First-principles data

Formula  Space group  Case  Method  Remark  Result
CuGdSTe  No. 166  under uniaxial strain of +1% in the [0001] direction, other dimensions fixed  HSE06  -  net spin moment 1.75 μ_B/atom
Ta₅Ti₂  No. 139  -1.2% equibiaxial strain in (100)  r2SCAN  -  mean atomic volume 17.7 Å^3/atom
Al₄Pd₅Y  No. 123  +1.5% uniaxial strain parallel to [100]  r2SCAN  -  mean atomic volume 15.5 Å^3/atom
Ni₄Pd₃Mn  No. 139  -  r2SCAN  -  mean atomic volume 12.7 Å^3/atom
Ni₁₂Hf₂Si₇  No. 147  -  r2SCAN+rVV10  -  heat of formation -0.64 eV atom⁻¹
ZrSrN₂  No. 122  pressurized to 3 GPa  PBEsol  -  m_h* (harmonic average over directions) 1.009 m₀
CeY3Rh4P4  C2  -  r2SCAN  -  minimum first-shell distance around Rh 2.315 Å; maximum first-shell bond length around rhodium 2.358 Å
CrCo4Ga3  P4/mmm  -  PET-OMat-S (machine-learned potential)  -  VRH shear modulus G 75.48 GPa; Young's modulus E in the Hill approximation 198.3 GPa; elastic stiffness constant C11 235.9 GPa; elastic stiffness constant C12 153.3 GPa; elastic stiffness constant C13 145.8 GPa; elastic stiffness constant C33 232.1 GPa
MgHg2Zn3Te6  Pmm2  at 2 GPa  PBEsol  -  conduction-band effective mass 0.06 m₀
Co6Mg3Al2Si  Immm  at 1.5 GPa  PBEsol  -  mean atomic volume 11.7 Å^3/atom
AlInSc₂N₄  No. 99  -  HSE06  -  mean atomic volume 11.0 Å^3/atom
Ge6SnSi3C6  Pm  +2% biaxial strain in the (001) plane  r2SCAN  doubtful: two programs disagree under PBEsol  E(ε) − E(0) 12.18 meV per atom